We ran DFT (r2SCAN) on a nearest-neighbor C_O–C_O pair in ordered Hf0.5Zr0.5O2 [Pc] (polar orthorhombic phase, Hf and Zr in alternate (001) planes, charge +4, at a 4-fold site of O, C1 symmetry) (remark: the structure may be metastable in r2SCAN) and found that its C-C bond distance at the defect site is 1.343 Å and its net integrated spin magnetization is 0 μ_B.
When C on Si's site next to C on Si's site in 3C-SiC [F-43m] (3C polytype, charge +2, Cs symmetry) is calculated with HSE06 at r2SCAN's lattice (remark: the structure may be metastable in r2SCAN), the d_min(C–C) at the defect is 1.468 Å and the mean distance from C to 3 C neighbours (for the defect's C with the longer distance to its nearest C) is 1.519 Å.
When a nearest-neighbor C_As–C_As pair in CuAu-type In0.5Ga0.5As (In and Ga in alternate (001) planes (the real alloy is mostly random), charge +2, C1 symmetry) is calculated with RPBE at r2SCAN's lattice, the bond length r(C–C) in the defect center (64-site supercell, one k point) is 1.267 Å.